crystal & space group & case & method & frequency at 50% cumulative lattice thermal conductivity for 100 nm grains [1/cm] & frequency at 90% cumulative lattice thermal conductivity for 100 nm grains [1/cm] \\
\hline
potassium tetrasilicate & P6_3/m, no. 176 & temperature: 600 K & r²SCAN & 112 & 499 \\
27R-SiC & R3m & at 300 K & r²SCAN & 298 & 460 \\
half-Heusler ZrNiSn & F-43m & at 300 K & r²SCAN & 110 & 180 \\
NiTeO4 & Imma, no. 74 & temperature: 600 K & r2SCAN+U & 80 & 196 \\
AgScV2O7 & C2, no. 5 & temperature: 300 K & r²SCAN & 104 & 342 \\
gold(III) oxide & Fdd2, no. 43 & temperature: 600 K & r²SCAN & 77 & 147 \\
ahlfeldite (NiSeO3·2H2O) & - & temperature: 300 K & r2SCAN+U & 63 & 138 \\
Fe2SeS3 & Pm & at 300 K & r²SCAN & 155 & 272 \\
CsNdZnTe3 & Cmcm, no. 63 & temperature: 300 K & r2SCAN+rVV10 & 34 & 102 \\
Cu2CdSiSe2S2 & C2, no. 5 & temperature: 300 K & r²SCAN & 38 & 75 \\
barium manganese tantalate & P-3m1, no. 164 & temperature: 300 K & r2SCAN+U & 91 & 329 \\
SrInAlTe4 & P4/nbm, no. 125 & temperature: 300 K & r2SCAN+rVV10 & 39 & 87 \\
CsCl-type CsI & Pm-3m & at 300 K & r2SCAN+rVV10 & 43 & 63 \\
Ca2Mg2CuP3 & P6_3/mmc, no. 194 & temperature: 300 K & r²SCAN & 103 & 211 \\
Sr2PbZrO6 & P2_1/c, no. 14 & temperature: 600 K & r²SCAN & 64 & 293 \\
AgBi5Se8 & F-43m, no. 216 & temperature: 300 K & r2SCAN+rVV10 & 21 & 81 \\
LaY3S6 & P2_1/m, no. 11 & temperature: 300 K & r²SCAN & 65 & 140 \\
KTbS2 & R-3m, no. 166 & temperature: 300 K & r2SCAN+rVV10 & 76 & 139 \\
Y6UO12 & R-3 & at 600 K & r²SCAN & 67 & 283 \\
CeAgGe & P6_3mc, no. 186 & temperature: 600 K & r²SCAN & 51 & 106 \\
MgPdF6 & P-31c, no. 163 & temperature: 300 K & r²SCAN & 77 & 231 \\
La2Pd2AsPO2 & P4mm, no. 99 & temperature: 600 K & r²SCAN & 70 & 356 \\
Zr2RuPtBi2 & I-42d, no. 122 & temperature: 300 K & r²SCAN & 57 & 109 \\
GaTaO4 & Cmmm & at 300 K & r²SCAN & 123 & 309 \\